DFT results

compound, system, functional, remark, n-type Schottky barrier height [eV], "Schottky barrier height to p-type material, φ_Bp [eV]"
Se_Si at the Sc3Si5(11-20)/Si(001) interface, impurity sheet density 1.12×10¹⁴ cm⁻², HSE06, an idealized interface; the same calculation in r2SCAN failed its lab check, 0.19, 0.96